Simulation summary

A Ge atom (bonded to 1 Si at 2.41 Å and 2 Ge at 2.46 to 2.53 Å; 2.0 Å from the defect's centre; 2.0 Å into the Si0.5Ge0.5 from the interface) at a Si vacancy (charge -1; spin moment 1 μB; 0.7 Å into the Si0.5Ge0.5 from the interface) in a stack of pseudomorphic Si$_{0.5}$Ge$_{0.5}$ layer on the Si(001) substrate was studied in PBEsol ΔSCF on HSE06 geometries (remark: atoms' shifts narrowly missed their lab check; one small model of the interface), where its Ge 2p initial-state shift with respect to the average binding energy in the interior of the Si$_{0.5}$Ge$_{0.5}$ without the defect equals -0.49 eV and its screening contribution to the Ge 2p core-level shift, referenced to the average inside the Si$_{0.5}$Ge$_{0.5}$ without the defect equals -0.20 eV.
Within r2SCAN ΔSCF, Au at a substitutional site (AuGe) in diamond-cubic Ge (at the measured lattice, charge +1, atom: Ge with 1 Au at 2.41 Å and 3 Ge at 2.44 Å, 2.4 Å from the defect) (remark: such values missed their lab check; the ground state's spin is unsure; one k-point can split like atoms by about 0.3 eV) is found to have an initial-state Ge 2p binding-energy shift with respect to the pristine crystal of -0.41 eV.